At the DD-RSH-CAM level, Ni<sub>Mo</sub> in molybdenite (MoS<sub>2</sub>) [P6<sub>3</sub>/mmc, hexagonal] shows a distance from the Ni atom to its nearest neighbour, S (charge -4) of 2.34 Å and a displacement of the Ni atom from the lattice site (charge -4) of 0.31 Å.

At the r2SCAN+rVV10 level, Ni<sub>Cd</sub> in wurtzite CdS shows a distance from the Ni atom to its nearest neighbour, S (charge 0) of 2.30 Å, a displacement of the Ni atom from the lattice site (charge 0) of 0.10 Å, a distance from the Ni atom to its nearest neighbour, S (charge -1) of 2.28 Å and a displacement of the Ni atom from the lattice site (charge -1) of 0.06 Å.